First-principles data

formula & case & theory & Mo–ligand Wiberg bond order (carboxyl O donor) & Wiberg bond index (WBI) for Mo–N(ligand ring) & lowest molybdenum–oxido Wiberg bond order & highest Mo–oxo Wiberg bond order & Wiberg index for the molybdenum–hydroxide bond & Wiberg bond index between molybdenum and the aqua ligand \\
\hline
aqueous [MoO2(C6H4NO2)(OH)(H2O)] & distorted octahedral, singlet, ligand bound by 1 carboxyl O and 1 ring N; ligand, in any protonation state: picolinate & ωB97M-V/SMD//B3LYP-D4 with no outer waters & 0.47 & 0.27 & 1.70 & 1.78 & 0.80 & 0.16 \\